Task: estimate the r2SCAN meta-GGA result for the 193Ir Mössbauer spectrum of La4IrSn3 (Pmm2).
Answer: isomer shift (IS) at the Ir site relative to Ir metal 1.17 mm/s

Q: What does r2SCAN meta-GGA give for the 193Ir Mössbauer spectrum of MnNi2Ir (I-4m2)?
A: The isomer shift (IS) at the Ir site relative to Ir metal is 1.07 mm/s.

Q: What does r2SCAN meta-GGA give for the 193Ir Mössbauer spectrum of Ni5Ir (C2/m)?
A: The isomer shift (IS) at the Ir site relative to Ir metal is 0.89 mm/s.

Q: What does r2SCAN meta-GGA give for the 193Ir Mössbauer spectrum of SrGeIrO6 (P-31c)?
A: The isomer shift (IS) at the Ir site relative to Ir metal is 0.86 mm/s.

Task: estimate the r2SCAN meta-GGA result for the 193Ir Mössbauer spectrum of Hf2ZrIr (Cmcm).
Answer: isomer shift (IS) at the Ir site relative to Ir metal 2.58 mm/s

Task: estimate the r2SCAN meta-GGA result for the 193Ir Mössbauer spectrum of Rh6IrPt (P4/mmm).
Answer: isomer shift (IS) at the Ir site relative to Ir metal 0.75 mm/s

Task: estimate the r2SCAN meta-GGA result for the 193Ir Mössbauer spectrum of Sc2CoIr (P4/mmm).
Answer: isomer shift (IS) at the Ir site relative to Ir metal 1.34 mm/s

Q: What does r2SCAN meta-GGA give for the 193Ir Mössbauer spectrum of Sc4IrZn (F-43m)?
A: The isomer shift (IS) at the Ir site relative to Ir metal is 2.84 mm/s.

Task: estimate the r2SCAN meta-GGA result for the 193Ir Mössbauer spectrum of Na2SnIr2S6 (C2/m).
Answer: isomer shift (IS) at the Ir site relative to Ir metal -0.88 mm/s

Q: What does r2SCAN meta-GGA give for the 193Ir Mössbauer spectrum of Ru4Ir3 (P63/m)?
A: The isomer shift (IS) at the Ir site relative to Ir metal is 0.56 mm/s.

Q: What does r2SCAN meta-GGA give for the 193Ir Mössbauer spectrum of Nb3RhIr2 (P4/mmm)?
A: The isomer shift (IS) at the Ir site relative to Ir metal is 1.11 mm/s.

Task: estimate the r2SCAN meta-GGA result for the 193Ir Mössbauer spectrum of ScIrZn2 (Pmmn).
Answer: isomer shift (IS) at the Ir site relative to Ir metal 0.64 mm/s